Computed values

Crystal & Symmetry & Case & Functional & Result & lab value \\
\hline
LuSc2N3 & Immm & +1.6% uniaxial strain along [001] & r2SCAN meta-GGA & lowest Γ-point phonon frequency excluding acoustic modes (imaginary reported as negative) 170.2 cm-1 & - \\
Pb₃GeSi₆ & #160 & - & PET-MAD-S 1.6 (machine-learned potential) & lowest Γ-point phonon frequency excluding acoustic modes (imaginary reported as negative) 29.49 cm-1 & - \\
AcCl3 & P63/m & on the lattice of AcBr3 & r2SCAN meta-GGA & lowest Γ-point phonon frequency excluding acoustic modes (imaginary reported as negative) 51.80 cm-1; average high-frequency dielectric constant 2.916; long-wavelength refractive index n∞ averaged over polarisation directions 1.708; optical birefringence (extraordinary minus ordinary) 0.083 & - \\
Sn₂GeC & #156 & - & DFT (PBE) & lowest Γ-point phonon frequency excluding acoustic modes (imaginary reported as negative) 45.95 cm-1 & - \\
portlandite CaH₂O₂ & - & (0001)-plane biaxial strain: +0.75% & PBE+D3(BJ) & lowest Γ-point phonon frequency excluding acoustic modes (imaginary reported as negative) 246.7 cm-1; average high-frequency dielectric constant 2.726; long-wavelength refractive index n∞ averaged over polarisation directions 1.651; optical birefringence (extraordinary minus ordinary) -0.071 & unstrained CaH2O2 (P-3m1): refractive index 1.574 (at 589 nm); unstrained CaH2O2 (portlandite, P-3m1): size of the birefringence 0.029 (optically negative) \\
R8 Si & - & (0001)-plane biaxial strain: +1% & PET-MAD-S 1.6 (machine-learned potential) & lowest Γ-point phonon frequency excluding acoustic modes (imaginary reported as negative) 147.1 cm-1 & - \\
ordered InP₀.₅As₀.₅ & #115 & (001)-plane biaxial strain: +1.5% & DFT (PBE) & lowest Γ-point phonon frequency excluding acoustic modes (imaginary reported as negative) 58.85 cm-1 & - \\
ordered CdSe₀.₅Te₀.₅ & #115 & (001)-plane biaxial strain: +1% & DFT (PBEsol) & lowest Γ-point phonon frequency excluding acoustic modes (imaginary reported as negative) 39.12 cm-1 & - \\